Calculated properties

With HSE06@PBE, we obtain for ZrGeO4 (space group P-4m2) a theoretical smallest valence-to-conduction band gap at the same k-point of 2.610 eV.
With PET-MAD-S 1.6 (machine-learned potential), we obtain for tetragonal ZrSiC2 (space group P-4m2) a ΔE_f of 0.0 eV per atom.
Calculations on NiAgIr3 (space group Cm) with MACE-MPA-0 (machine-learned potential) (remark: without LO-TO splitting) yield an ω_max(Γ) of 195 cm⁻¹.
Calculations on tetragonal ZnY2SiN4 (space group I-42m) with HSE yield a theoretical smallest valence-to-conduction band gap at the same k-point of 2.906 eV and a directionally averaged hole effective mass (harmonic mean) of 1.504 m_0.